Sr$_{2}$CN$_{2}$Cl$_{2}$(010) slab in C2/m, no. 12, 10.6 Å thick | PET-OMat-S (machine-learned potential) | surface energy 0.42 J/m²